In5AuTe8 (P-42m)
functional: r²SCAN+rVV10
average net Bader charge per Au atom: -0.28 e
average net Bader charge per In atom: 0.79 e
average net Bader charge per Te atom: -0.46 e

MgSr2Sb2 (Cmc21)
functional: r²SCAN+rVV10
average volume per atom: 34 Å³/atom